DFT-PBEsol gives Zr2SiGe (space group Pmmm) a volumetric mass density of 6.482 g/cc, an average nearest-neighbor distance ⟨dNN⟩ of 2.732 Å, a lattice parameter a of 3.809 Å, a unit-cell edge length b of 3.918 Å, a length of lattice vector c of 4.861 Å and an average Zr-site bond length (12 nearest neighbors) of 2.980 Å.
DFT-PBEsol gives ZrHfNbN3 (space group Imm2) a volumetric mass density of 9.988 g/cc, an average nearest-neighbor distance ⟨dNN⟩ of 2.213 Å, a lattice parameter a of 3.163 Å, a unit-cell edge length b of 4.460 Å, a length of lattice vector c of 9.536 Å and an average Hf-site bond length (6 nearest neighbors) of 2.209 Å.